Computed values

Mg3Rh3CuGa2 in P-62m by r2SCAN → colour CIELAB (L*) 78, colour CIELAB (a*) 3, colour CIELAB (b*) 3, colour CIELAB (C*) 4
Cu₃Au in P6₃/mmc by r2SCAN → colour CIELAB (L*) 85, colour CIELAB (a*) 0.00, colour CIELAB (b*) 6, colour CIELAB (C*) 6
Ti₄Ni₅Cu in P4/mmm by r2SCAN → colour CIELAB (L*) 74, colour CIELAB (a*) -1, colour CIELAB (b*) -6, colour CIELAB (C*) 6
PdPtAu₂ in R3m by r2SCAN → colour CIELAB (L*) 84, colour CIELAB (a*) 0.00, colour CIELAB (b*) 5, colour CIELAB (C*) 5
Ca₂PdZn₃Ge₄ in P4̄m2 by r2SCAN → colour CIELAB (L*) 76, colour CIELAB (a*) 5, colour CIELAB (b*) -1, colour CIELAB (C*) 5
Ti₂Nb₃Ru in P6₃/mmc by r2SCAN → colour CIELAB (L*) 80, colour CIELAB (a*) 2, colour CIELAB (b*) 2, colour CIELAB (C*) 3
Er2Ni3Si5 in Ibam by r2SCAN → colour CIELAB (L*) 75, colour CIELAB (a*) 1, colour CIELAB (b*) 0.00, colour CIELAB (C*) 1
Hf₂Cu in C2/m by r2SCAN → colour CIELAB (L*) 80, colour CIELAB (a*) 1, colour CIELAB (b*) 7, colour CIELAB (C*) 7